Calculated properties

crystal & space group & case & experiment & functional & remark & result \\
\hline
Ti3Tc & Fm-3m & - & - & r2SCAN & - & theoretical energy band gap 0.00 eV \\
Li2MnTiO4 & I-4m2 & - & - & r2SCAN+U & - & ρ 3.91 g/cm³; energy relative to competing phases 57 meV atom⁻¹ \\
Tm2Pt & Pnma & - & - & PBE & - & formation energy -0.99 eV per atom \\
Mg2CoMnO4 & R3m & - & - & r2SCAN+U & - & V/N 9.8 Å^3/atom \\
ErPdBi & F-43m & - & - & PBE & - & ρ 10.70 g/cm³; DOS at E_F 0.02 per eV per atom \\
H3Br3O2 & P1 & - & - & optB86b-vdW & - & ρ 2.75 g/cm³; energy relative to competing phases 89 meV atom⁻¹ \\
BaB2O4 & Pbcn & - & - & r2SCAN & - & ε_elec from r2SCAN 2.66 \\
KBaAg2O4 & P4/mmm & - & - & r2SCAN & - & formation energy -1.13 eV per atom \\
KGaO2 & Ima2 & - & - & r2SCAN & - & magnetization M 0.00 μ_B/atom \\
TlYI4 & Pbcn & - & - & r2SCAN & - & formation energy -1.33 eV per atom \\
cubic MoC & - & - & - & r2SCAN & - & V/N 10.4 Å^3/atom \\
SmAgTe2 & P-3m1 & - & - & HSEsol & - & V/N 28.6 Å^3/atom \\
Gd2PdO4 & I4/mmm & - & - & r2SCAN+rVV10 & - & ρ 8.73 g/cm³; energy relative to competing phases 77 meV atom⁻¹; cohesive energy (E_coh) 6.32 eV per atom; DOS at E_F 0.25 per eV per atom \\
NaAsS2 & P21/c & - & density = 2.86 g/cm³ (monoclinic, directly measured density) & r2SCAN & - & ρ 2.84 g/cm³; energy relative to competing phases -40 meV atom⁻¹; cohesive energy (E_coh) 3.18 eV per atom \\
CoSnF6 & R-3 & - & - & r2SCAN & - & formation energy -2.55 eV per atom \\
MnIn3P4 & I-42m & - & - & r2SCAN & - & formation energy -0.30 eV per atom \\
K2Cr3As3 & Pm & - & - & r2SCAN & - & ρ 3.95 g/cm³; cohesive energy (E_coh) 3.04 eV per atom; DOS at E_F 0.22 per eV per atom \\
CsNbBr3 & P-6m2 & - & - & r2SCAN+rVV10 & - & theoretical energy band gap 1.43 eV \\
GdNi3IrB & Cmm2 & - & - & r2SCAN & - & ρ 11.23 g/cm³; energy relative to competing phases 32 meV atom⁻¹; cohesive energy (E_coh) 5.70 eV per atom; DOS at E_F 0.54 per eV per atom \\
KMnO2 & Pmc21 & - & - & r2SCAN+U & - & ρ 3.78 g/cm³ \\
NaAlO2 & P3121 & - & - & DD-r2SCANH & - & bandgap difference (lowest direct − fundamental, DD-r2SCANH) 0.15 eV \\
Lu2O2Se & P-3m1 & - & - & vdW-DF-cx & - & formation energy -3.15 eV per atom \\
Cs4BiSbCl12 & R-3m & - & - & HSE06 & - & theoretical energy band gap 0.76 eV \\
Na3ScCl6 & P21/c & - & - & r2SCAN+rVV10 & - & reaction energy for hydrolysis to HCl 0.00 eV per H₂O \\
SrV8O20 & P2 & - & - & HSE06 & - & ρ 3.11 g/cm³ \\
Er3Nb2B10 & P6/mmm & - & - & PBE & 4f moments left out & magnetization M 0.00 μ_B/atom \\
Ba2BeBiN & P21/m & treated as non-magnetic & - & r2SCAN+rVV10 & - & bulk elastic modulus 24 GPa \\
Cs2KCl & R-3m & - & - & PBE & - & V/N 69.1 Å^3/atom \\
Na2Cu2ZrS4 & C2/m & - & - & r2SCAN+rVV10 & - & formation energy -1.23 eV per atom \\
Li13Co6RuO20 & P1 & - & - & r2SCAN+U & the magnetic order is undecided & maximum magnetic moment on an individual atom 1.40 μB \\
TlMnF4 & C2/c & - & - & r2SCAN+U & - & V/N 15.1 Å^3/atom \\
half-Heusler MnPtSn & - & - & - & r2SCAN & - & formation energy -0.55 eV per atom \\